DFT results

compound	symmetry	theory	result
Ba2OsN4	P21/m	r2SCAN	electron mass (along b) 0.89 m_e; electron mass (at 3° from c) 1.3 m_e; electron mass (at 3° from the normal to the bc plane) 3.9 m_e
tetragonal Rb2CuAuF6	I4/mmm, tetragonal	r2SCAN	electron mass (in the ab plane) 1.1 m_e
CsRb(IO3)2	Pm	r2SCAN shifted to the HSE06 gap	refractive index at 589 nm (along c) 1.84; refractive index at 589 nm (along a) 1.91; refractive index at 589 nm (along b) 1.97
tetragonal Ti2CoIr9	P4/mmm, tetragonal	r2SCAN	states at Fermi level with spin-orbit coupling 0.68 per eV per atom; cohesive energy with spin-orbit coupling 6.45 eV/atom